Simulation summary

We ran r2SCAN+rVV10 on P63/mmc NiAs(10-10) on Fm-3m NbN(100) and found that its work of separation is 1.33 J/m², its closest atomic contact across the interface is 2.63 Å and its work function difference (film minus the substrate) is 2.02 eV. We ran r2SCAN+rVV10 with HSE06 band edges on Hf2N2S(01-11) (P-3m1) on MgPdF6(01-12) (R-3) and found that its hole barrier from the film into the substrate is 3.35 eV and its electron barrier from the substrate into the film is 0.867 eV. We ran r²SCAN on Sr3Lu4O9 (R32) and found that its misfit strain for the best symmetry-preserving match to Si(111) is 13.7 %, its minimum matching area on Si(111) within 2% lattice mismatch is 90 Å², its misfit strain ε on Si(111) (optimal simple match with symmetry preserved) is 13.7 % and its misfit strain for the best simple lattice match to Si(111) is 13.7 %. When Ba2ZrO4(001) (I4/mmm) on PbZrO3(001) (Pbam) is calculated with r2SCAN+rVV10 with HSE06 band edges, the hole barrier from the film into the substrate is -0.552 eV and the electron barrier from the substrate into the film is 0.525 eV. When Cmcm YSi(010) on P63/mmc Ru(10-10), fit 2 is calculated with r2SCAN+rVV10, the work of separation is 4.16 J/m², the closest atomic contact across the interface is 2.44 Å and the work function difference (film minus the substrate) is -2.36 eV. We ran r2SCAN with HSE06 band edges on InGaAs2(001) contacted by Sn (remark: this method failed a lab check: a barrier's change between two contacts on one III–V crystal; this method failed a lab check: a barrier's change between two nitrides or other such compounds on Si or Ge) and found that its n-type SBH is 0.00956 eV and its p-type SBH is 0.509 eV. When Ir(111) on top of ZrO2(110) (polar orthorhombic hafnia structure) is calculated with r2SCAN+rVV10 (remark: this method failed a lab check: a work of adhesion's change between two substrates), the work of separation is 1.87 J/m², the W_adh (upper limit 2 × metal surface energy) is 1.87 J/m² and the contact angle θ is 111 °. We ran r2SCAN+rVV10 with HSE06 band edges on Sr2ZnN2(001) (I4/mmm) on GaSb(100) (F-43m) and found that its hole barrier from the film into the substrate is -0.838 eV and its electron barrier from the substrate into the film is 0.168 eV.